Computed values

Crystal  Method  Remark  Adatom–Cu bond length (shortest) at the lowest-barrier diffusion transition state [Å]  z_TS − z_top(clean) for the lowest-barrier hop [Å]  Bader charge at the saddle point of the lowest-barrier hop [e]  Size of the adatom's Hirshfeld spin moment at the activated state of the easiest hop [Bohr magnetons]
a single W adatom on Cu(100) under 1.5% of biaxial tension  r²SCAN+rVV10  functionals disagree on its spin  2.40  1.84  0.23  3.82